r²SCAN, intrinsic part, bands filled at 300 K gives tetragonal AgSb2As in P4mm, No. 99 a SHC for spin along the spin-current direction (r2SCAN) of 408 ħ/e S/cm and a σSH (r2SCAN) of 435 ħ/e S/cm.
r²SCAN, intrinsic part, bands filled at 300 K gives Pd4Pt16As5Se11 in P1 a SHC for spin along the spin-current direction (r2SCAN) of 422 ħ/e S/cm and a σSH (r2SCAN) of 232 ħ/e S/cm.
r²SCAN, intrinsic part, bands filled at 300 K gives tetragonal YPtSe in P4/nmm, No. 129 (remark: two meshes differ by 29) a SHC for spin along the spin-current direction (r2SCAN) of 18 ħ/e S/cm.
r²SCAN, intrinsic part, bands filled at 300 K predicts that tetragonal Ta3Mo3N4 in P4mm, No. 99 (remark: two meshes differ by 20) has a SHC for spin along the spin-current direction (r2SCAN) of 10 ħ/e S/cm.
r²SCAN, intrinsic part, bands filled at 300 K predicts that NaAu2Tl in Cmcm has a SHC for spin along the spin-current direction (r2SCAN) of 282 ħ/e S/cm and a σSH (r2SCAN) of 168 ħ/e S/cm.
r²SCAN, intrinsic part, bands filled at 300 K predicts that Nb4SiC3 in P63/mmc has a SHC for spin along the spin-current direction (r2SCAN) of 32 ħ/e S/cm and a σSH (r2SCAN) of -92 ħ/e S/cm.
r²SCAN, intrinsic part, bands filled at 300 K gives hexagonal PdPtH in P-6m2, No. 187 a SHC for spin along the spin-current direction (r2SCAN) of 417 ħ/e S/cm and a σSH (r2SCAN) of 1399 ħ/e S/cm.
r²SCAN, intrinsic part, bands filled at 300 K predicts that rhombohedral InBi3 in R-3m, No. 166 has a SHC for spin along the spin-current direction (r2SCAN) of 28 ħ/e S/cm and a σSH (r2SCAN) of 161 ħ/e S/cm.
r²SCAN, intrinsic part, bands filled at 300 K gives tetragonal HfGeTe in P4/nmm, No. 129 a SHC for spin along the spin-current direction (r2SCAN) of 52 ħ/e S/cm and a σSH (r2SCAN) of -290 ħ/e S/cm.
r²SCAN, intrinsic part, bands filled at 300 K gives tetragonal SrBiHfO4 in I4mm, No. 107 a SHC for spin along the spin-current direction (r2SCAN) of 28 ħ/e S/cm and a σSH (r2SCAN) of -11 ħ/e S/cm.
r²SCAN, intrinsic part, bands filled at 300 K predicts that WRh2 in P21/m has a SHC for spin along the spin-current direction (r2SCAN) of 282 ħ/e S/cm and a σSH (r2SCAN) of 249 ħ/e S/cm.
r²SCAN, intrinsic part, bands filled at 300 K gives rhombohedral Ta3Mo4Sb in R3, No. 146 a SHC for spin along the spin-current direction (r2SCAN) of 315 ħ/e S/cm and a σSH (r2SCAN) of -694 ħ/e S/cm.
r²SCAN, intrinsic part, bands filled at 300 K gives tetragonal NaSrTiReO6 in P4mm, No. 99 (remark: without its moments) a SHC for spin along the spin-current direction (r2SCAN) of 87 ħ/e S/cm and a σSH (r2SCAN) of -46 ħ/e S/cm.
r²SCAN, intrinsic part, bands filled at 300 K gives tetragonal MgRu2Ir3 in P4/mmm, No. 123 a SHC for spin along the spin-current direction (r2SCAN) of 62 ħ/e S/cm and a σSH (r2SCAN) of 894 ħ/e S/cm.
r²SCAN, intrinsic part, bands filled at 300 K gives tetragonal Ta9IrSb2 in P-4m2, No. 115 a SHC for spin along the spin-current direction (r2SCAN) of 37 ħ/e S/cm and a σSH (r2SCAN) of -935 ħ/e S/cm.
r²SCAN, intrinsic part, bands filled at 300 K gives trigonal Bi6ZrTe5 in P-3m1, No. 164 a SHC for spin along the spin-current direction (r2SCAN) of 133 ħ/e S/cm and a σSH (r2SCAN) of 226 ħ/e S/cm.
r²SCAN, intrinsic part, bands filled at 300 K gives trigonal Pa2PbC in P-3m1, No. 164 (remark: without its moments) a SHC for spin along the spin-current direction (r2SCAN) of 263 ħ/e S/cm and a σSH (r2SCAN) of 26 ħ/e S/cm.
r²SCAN, intrinsic part, bands filled at 300 K gives rhombohedral Pt7Al3O6 in R-3m, No. 166 a SHC for spin along the spin-current direction (r2SCAN) of 643 ħ/e S/cm and a σSH (r2SCAN) of 579 ħ/e S/cm.
r²SCAN, intrinsic part, bands filled at 300 K predicts that tetragonal HfSbTe in P4/nmm, No. 129 has a SHC for spin along the spin-current direction (r2SCAN) of 27 ħ/e S/cm and a σSH (r2SCAN) of 24 ħ/e S/cm.
r²SCAN, intrinsic part, bands filled at 300 K gives hexagonal LaAu2Hg3 in P6/mmm, No. 191 (remark: two meshes differ by 30) a SHC for spin along the spin-current direction (r2SCAN) of 31 ħ/e S/cm.
r²SCAN, intrinsic part, bands filled at 300 K predicts that tetragonal GaHfTe in P4/nmm, No. 129 has a SHC for spin along the spin-current direction (r2SCAN) of 4 ħ/e S/cm and a σSH (r2SCAN) of -172 ħ/e S/cm.
r²SCAN, intrinsic part, bands filled at 300 K gives PtS-type platinum monoxide a SHC for spin along the spin-current direction (r2SCAN) of 81 ħ/e S/cm and a σSH (r2SCAN) of 190 ħ/e S/cm.
r²SCAN, intrinsic part, bands filled at 300 K gives tetragonal Ta8WOsSb2 in P4mm, No. 99 a SHC for spin along the spin-current direction (r2SCAN) of 302 ħ/e S/cm and a σSH (r2SCAN) of -452 ħ/e S/cm.
r²SCAN, intrinsic part, bands filled at 300 K predicts that monoclinic Hf5MoN6 in C2/m, No. 12 has a SHC for spin along the spin-current direction (r2SCAN) of 88 ħ/e S/cm and a σSH (r2SCAN) of -71 ħ/e S/cm.
r²SCAN, intrinsic part, bands filled at 300 K gives rhombohedral HfTa2C2 in R-3m, No. 166 a SHC for spin along the spin-current direction (r2SCAN) of 22 ħ/e S/cm and a σSH (r2SCAN) of -841 ħ/e S/cm.
r²SCAN, intrinsic part, bands filled at 300 K gives orthorhombic Ta6O in Fddd, No. 70 a SHC for spin along the spin-current direction (r2SCAN) of 108 ħ/e S/cm and a σSH (r2SCAN) of -652 ħ/e S/cm.
r²SCAN, intrinsic part, bands filled at 300 K predicts that Hf4NH5 in R3m has a SHC for spin along the spin-current direction (r2SCAN) of 59 ħ/e S/cm and a σSH (r2SCAN) of -894 ħ/e S/cm.
r²SCAN, intrinsic part, bands filled at 300 K predicts that tetragonal Nb3Si has a SHC for spin along the spin-current direction (r2SCAN) of 153 ħ/e S/cm and a σSH (r2SCAN) of -390 ħ/e S/cm.